formula & case & theory & remark & N 1s binding energy (referenced to the vacuum level of the adsorbate-free surface, calibrated to one measured line) [eV] \\
\hline
monoclinic HfO$_{2}$($\bar{1}$11) hydroxylated to 2.3 bridged and 2.3 terminal OH groups/nm² & N atom (bonded to 2 C and Si) of intact adsorbed SiH2(NMe2)2, adsorbate coverage of 0.76 per nm² & PBEsol ΔSCF on r2SCAN+rVV10 geometries & its lab check passed, but had no case like this; a bond of the surface opens & 403.43 \\